Calculated properties

ordered Zn2PdGa0.5Al0.5 [P-6m2] was studied in AM05, where its density of states within about 0.2 eV of the Fermi energy equals 0.233 states/eV per atom.
ordered Mg0.5Zn0.5Se [P-4m2] (at 2 GPa) was studied in PBEsol on HSE06 bands + spin-orbit coupling, where its orientation-averaged electron mobility at 300 K equals 476.0 cm2/V·s, its electron mobility (⊥ c, 300 K) equals 479.9 cm2/V·s, its μn (∥ c, T = 300 K) equals 468.1 cm2/V·s, its isotropically averaged hole mobility (T = 300 K) equals 34.72 cm2/V·s, its 300 K ab-plane hole mobility μh equals 35.44 cm2/V·s and its hole mobility parallel to c at T = 300 K equals 33.29 cm2/V·s.
Within PBEsol, Au2CdHfSe2Te2 [Fmm2] is found to have a computed lowest direct band-gap energy E_dir of 0.651 eV.
intermetallic VGaFe2 [P4/mmm] was studied in HSE06, where its volume equals 11.3 Å^3/atom.
Within LDA, Pd2CuAl [P4/mmm] is found to have a density of states within about 0.2 eV of the Fermi energy of 0.176 states/eV per atom and a mean magnitude of the group velocity on the Fermi surface of 7.296 10⁵ m/s.
Within mBEEF, SnTaF6 [Fm-3m] (on the lattice of FeTaF6) is found to have a density of states within about 0.2 eV of the Fermi energy of 1.578 states/eV per atom.
Within r2SCAN, cobalt monosilicide [C2/m] is found to have a density of states within about 0.2 eV of the Fermi energy of 0.380 states/eV per atom, a mean magnitude of the group velocity on the Fermi surface of 2.327 10⁵ m/s, a modulus of rigidity (Hill average) of 114.8 GPa, a Young's modulus (Voigt–Reuss–Hill average) of 296.7 GPa, a structural energy difference relative to the P213 form of 98.60 meV atom⁻¹ and a Poisson's ratio (Hill) of 0.292.
Within PBEsol, LaEuPo2 [P4/mmm] is found to have a lowest optical-branch frequency at the BZ center (negative for an imaginary mode) of 37.20 cm^-1.
intermetallic IrAg2In3 [P2/m] was studied in r2SCAN, where its density of states within about 0.2 eV of the Fermi energy equals 0.389 states/eV per atom.
Within r2SCAN, δ′-NbN [P63/mmc] (-0.5% biaxial strain in the (11-20) plane) is found to have a density of states within about 0.2 eV of the Fermi energy of 0.183 states/eV per atom, a mean magnitude of the group velocity on the Fermi surface of 4.589 10⁵ m/s, an E(ε) − E(0) of 1.149 meV atom⁻¹ and a mean in-plane stress σ∥ (positive = tensile) of -3.509 GPa.
Within PBEsol, Zr3PtPd2Al3 [P-62m] is found to have an enthalpy of formation of -0.86 eV per atom.
Within PBEsol, Hg3PbSe4 [P-43m] is found to have a Δn (ne − no) of 0.000.
Within r2SCAN, ordered PtSn0.5Si0.5S [P21] is found to have a low-frequency dielectric constant of 20.9.
NiAs-type PtSn [P63/mmc] (+0.75% (0001) biaxial strain) was studied in PBEsol, where its lowest optical-branch frequency at the BZ center (negative for an imaginary mode) equals 72.16 cm^-1.
Within r2SCAN+D4, cadmium diarsenide [I4122] (uniaxial [110] strain of -1.5%) is found to have a computed band-gap energy of 0.55 eV. In the lab, unstrained CdAs2 (I4122) shows a band gap of 1.0 eV (approximate value, crystalline).
Within HSE06, Rb3Cr3TeS5 [Cm] is found to have a volume of 23.1 Å^3/atom.
tantalum tungsten molybdenum sulfide (TaWMo2S8) [P3m1] (+1.5% (0001) biaxial strain) was studied in GFN1-xTB (tight binding) (remark: doubtful: it relaxed to a cell whose proportions differ from the given one's by over 8%), where its volume equals 17.8 Å^3/atom.
Within r2SCAN+D4, LiSb3O4Br2 [Amm2] is found to have a one-third of the trace of the high-frequency dielectric tensor of 5.698 and a directionally averaged long-wavelength refractive index of 2.387.
molybdenum gallium oxide (MoGaO4) [Cmmm] was studied in PBEsol, where its enthalpy of formation equals -1.93 eV per atom.
Within vdW-DF-cx, In3Al2GaSb6 [P31m] (-0.75% biaxial strain in the (0001) plane) (remark: doubtful: the gap is so narrow that the bands may be crossed or inverted) is found to have a computed lowest direct band-gap energy E_dir of 0.068 eV.
Within r2SCAN, Hf4AsGeN2 [P-6m2] (on the lattice of Hf4AuGeN2) is found to have a density of states within about 0.2 eV of the Fermi energy of 0.342 states/eV per atom.
Within PBEsol, MgCd2Ir9 [Imm2] is found to have a bulk modulus B of 281 GPa.
lithium vanadium osmium germanide (LiVOsGe) [F-43m] was studied in PET-MAD-S 1.6 (machine-learned potential), where its bulk modulus B equals 176 GPa.
intermetallic BaPtGaSn2 [Fmm2] was studied in HSE12s, where its computed band-gap energy equals 0.00 eV.
Within HSE06, intermetallic CuRh2 [P-3m1] is found to have a density of states within about 0.2 eV of the Fermi energy of 0.713 states/eV per atom and a mean magnitude of the group velocity on the Fermi surface of 5.359 10⁵ m/s.
Within PBEsol+DMFT, chromium iron boride (CrFeB2) [Amm2] is found to have a highest long-lived on-site d-electron moment in the paramagnetic (PM) phase of 1.083 Bohr magnetons, a max. instantaneous d moment of 1.955 Bohr magnetons and a quasiparticle mass enhancement of 2.686.
Within PBEsol, hafnium titanium antimonide (HfTiSb) [P4/nmm] is found to have a stiffness matrix element C33 of 219.5 GPa, a stiffness matrix element C44 of 18.31 GPa, a ħω_p (directional average) of 3.513 eV, a ħω_p,ab of 3.973 eV, a free-carrier plasma energy in the c direction of 2.338 eV and a direction-averaged ρλ of 16.83 10⁻¹⁶ Ω m².
intermetallic NbZnPt2 [P4/mmm] was studied in RPA@r2SCAN, where its enthalpy of formation equals -0.40 eV per atom.
magnesium tin selenide (MgSnSe2) [R-3m] was studied in LDA, where its enthalpy of formation equals -0.87 eV per atom.
tin platinum oxide (SnPtO4) [P2/m] was studied in r2SCAN, where its volume equals 11.6 Å^3/atom.
ordered Ga0.8Al0.2P0.4As0.6 [R3m] (+3% (0001) biaxial strain) was studied in HSE06, where its lowest optical-branch frequency at the BZ center (negative for an imaginary mode) equals 49.41 cm^-1.
Mg2CdSe2Te [Cmc21] was studied in LDA (remark: doubtful: the cell isn't fully relaxed), where its enthalpy of formation equals -0.86 eV per atom.